| Formula | Space group | Case | Functional | Remark | Result |
|---|---|---|---|---|---|
| alpha-cristobalite SiO2 | P41212 | - | WC | - | harmonic average of the effective mass of holes over crystal directions 1.853 mₑ |
| orthorhombic As3 I2 Na1 O4 | Amm2 | pressure: 8 GPa | TASK | - | harmonic average of the effective mass of holes over crystal directions 0.494 mₑ |
| monoclinic Al1 Ga4 In1 O12 Sc2 | C2 | uniaxial strain ε = -1% along [100] | r2SCAN meta-GGA | doubtful | harmonic average of the effective mass of holes over crystal directions 2.405 mₑ |
| As2S2Se | R-3m | - | rev-vdW-DF2 | doubtful | harmonic average of the effective mass of holes over crystal directions 0.360 mₑ |
| chalcopyrite MgGeAs₂ | - | +2.4% (100) biaxial strain, out-of-plane dimension fixed | DFT (PBEsol) | - | harmonic average of the effective mass of holes over crystal directions 0.103 mₑ; total energy per atom referenced to zero strain 10.23 meV per atom; avg. in-plane stress (+ = tension) 2.688 GPa |
| karrooite (MgTi2O5) | Cmcm | +1.8% shear strain between [010] and [100] | r2SCAN meta-GGA | - | harmonic average of the effective mass of holes over crystal directions 1.078 mₑ; total energy per atom referenced to zero strain 0.618 meV per atom; shear stress 0.996 GPa |
| rhombohedral Cu2 Nb1 O6 V1 | R3 | uniaxial strain ε = -3% along [0001] | DFT (PBEsol) | doubtful | harmonic average of the effective mass of holes over crystal directions 2.536 mₑ |
| monoclinic C₆H₇N₃O₃ | P2₁/c | ε_biax = +0.8% in the (001) plane | rVV10 | doubtful | harmonic average of the effective mass of holes over crystal directions 5.034 mₑ |
| tetragonal Ba1 Cr1 O4 | I4₁/a | pressure: 10 GPa | r2SCAN meta-GGA | - | harmonic average of the effective mass of holes over crystal directions 1.945 mₑ |
| triclinic Cu1 Mn1 O2 | P1̄ | uniaxial strain ε = -1% along [100] | r2SCAN meta-GGA | doubtful | harmonic average of the effective mass of holes over crystal directions 2.104 mₑ |
| tetragonal Cd1 N2 Si1 | I4̄2d | ε_biax = +1.2% in the (001) plane | GLLB-SC | doubtful | harmonic average of the effective mass of holes over crystal directions 1.321 mₑ |
| monoclinic Ni1 Pt2 Si3 Ti3 | Cc | - | r2SCAN meta-GGA | - | harmonic average of the effective mass of holes over crystal directions 0.869 mₑ; energy relative to the ordered Imm2 structure 0.189 meV per atom |
| Sr2CdO3 | I4/mmm | - | DFT-LDA | doubtful | harmonic average of the effective mass of holes over crystal directions 1.290 mₑ |
| C7H11NO5 | P-1 | - | r2SCAN meta-GGA | - | harmonic average of the effective mass of holes over crystal directions 6.227 mₑ |
| monoclinic C₄H₄N₈ | P2₁/c | pressure: 1 GPa | rVV10 | doubtful | harmonic average of the effective mass of holes over crystal directions 2.678 mₑ |
| rhombohedral Cd1 Pb2 Sn1 Te4 | R3m | - | TASK | - | harmonic average of the effective mass of holes over crystal directions 0.281 mₑ |
| rosiaite (PbSb₂O₆) | - | uniaxial strain ε = +0.75% along [11̄00] | DFT (PBEsol) | - | harmonic average of the effective mass of holes over crystal directions 0.675 mₑ; total energy per atom referenced to zero strain 0.357 meV per atom; tension-positive uniaxial stress 1.121 GPa |
| triclinic C₁₆H₁₄IN₃S₂ | P1 | pressure: 4.5 GPa | HSE06+D3(BJ) | doubtful | harmonic average of the effective mass of holes over crystal directions 6.173 mₑ |
| orthorhombic Li1 O3 Ta1 | Cmmm | - | EV93 | - | harmonic average of the effective mass of holes over crystal directions 2.150 mₑ |
| cubic double perovskite Sr₂ZnWO₆ | - | - | AM05 | doubtful | harmonic average of the effective mass of holes over crystal directions 0.683 mₑ |
| trigonal Br6 Li2 Zr1 | P3̄1m | - | rev-vdW-DF2 | - | harmonic average of the effective mass of holes over crystal directions 0.914 mₑ; arithmetic mean of the Voigt and Reuss shear moduli 9.72 GPa; Young's modulus (Voigt–Reuss–Hill average) 24.28 GPa; elastic constant C11 41.81 GPa; elastic constant C12 11.55 GPa |
| GeAs4STe6 | P-3m1 | - | rev-vdW-DF2 | - | harmonic average of the effective mass of holes over crystal directions 0.150 mₑ |
| trigonal Al6 S1 Se5 | P3m1 | +3% (0001) biaxial strain, out-of-plane dimension fixed | GLLB-SC | - | harmonic average of the effective mass of holes over crystal directions 0.767 mₑ |
| triclinic C₆H₄F₈N₂O₆ | P1̄ | ε_biax = +1.6% in the (100) plane | rVV10 | doubtful | harmonic average of the effective mass of holes over crystal directions 8.261 mₑ |